At the AM05 level, GaAl3NAs3 (R3m) shows a density of states within about 0.2 eV of the Fermi level of 0.070 states/eV per atom.

According to HSE06+D3(BJ), 2H-TaS<sub>2</sub> (P6<sub>3</sub>/mmc) (+3% uniaxial strain along [1-100]) has a density of states within about 0.2 eV of the Fermi level of 0.612 states/eV per atom, an energy relative to the unstrained cell of 9.977 meV/atom and a uniaxial stress, positive in tension of 6.088 GPa.

According to vdW-DF-cx, NbAgCo3Ni (R3m) (-0.75% biaxial strain in the (0001) plane) has a density of states within about 0.2 eV of the Fermi level of 1.051 states/eV per atom, a spin polarisation near the Fermi level of -46.00 % and a largest spin moment on one atom of 0.985 μB.

According to HSEsol, Hf<sub>2</sub>ZnC (P6<sub>3</sub>/mmc) has a density of states within about 0.2 eV of the Fermi level of 0.379 states/eV per atom.

According to LDA, Ti<sub>2</sub>Zr<sub>4</sub>B<sub>3</sub>C (C2) (on the lattice of Hf2Zr4B3C) has a density of states within about 0.2 eV of the Fermi level of 0.709 states/eV per atom.

At the PBEsol level, HfAgIn (P6<sub>3</sub>/mmc) (on the lattice of HfPdIn) shows a density of states within about 0.2 eV of the Fermi level of 0.601 states/eV per atom, a Drude plasma energy (mean over directions) of 4.938 eV, a Drude plasma energy (in the basal plane) of 2.985 eV, a Drude plasma energy (along c) of 7.439 eV, a resistivity times mean free path, ρλ (mean over directions) of 10.86 10⁻¹⁶ Ω m² and a resistivity times mean free path, ρλ (in the basal plane) of 27.08 10⁻¹⁶ Ω m².

According to HSE06, AuRhCuZn (F-43m) has a density of states within about 0.2 eV of the Fermi level of 0.150 states/eV per atom and a mean Fermi velocity of 11.03 10⁵ m/s.

At the r2SCAN+rVV10 level, LaLuS<sub>2</sub> (R-3m) shows a density of states within about 0.2 eV of the Fermi level of 0.419 states/eV per atom, a mean Fermi velocity of 6.390 10⁵ m/s, a Drude plasma energy (mean over directions) of 5.135 eV, a Drude plasma energy (in the basal plane) of 5.255 eV, a Drude plasma energy (along c) of 4.887 eV and a resistivity times mean free path, ρλ (mean over directions) of 14.91 10⁻¹⁶ Ω m².

According to HSE06, Zr<sub>2</sub>AgAl (Pmm2) (on the lattice of Zr2AgIn) has a density of states within about 0.2 eV of the Fermi level of 0.507 states/eV per atom and a mean Fermi velocity of 4.494 10⁵ m/s.

According to HSE06, W8Hg (I4/mmm) (on the lattice of Ta8Hg) has a density of states within about 0.2 eV of the Fermi level of 0.638 states/eV per atom.

At the WC level, Sb<sub>4</sub>GaNAs<sub>4</sub> (I-4) (on the lattice of In4GaNAs4) shows a density of states within about 0.2 eV of the Fermi level of 0.439 states/eV per atom.

According to AM05, V2CPb (P63/mmc) has a density of states within about 0.2 eV of the Fermi level of 0.618 states/eV per atom.